HSE predicts that a (1 1 0)-oriented VW3 surface [Fm-3m] (t_film = 8.8 Å) (remark: doubtful: it includes the strain energy of another functional's geometry) has a surface energy per unit area of 3.63 J/m2. HLE16 predicts that C16N8H48Br3Cl [P1] has a mean electronic dielectric constant ε∞ of 2.274 and a static refractive index n(0) averaged over directions of 1.508.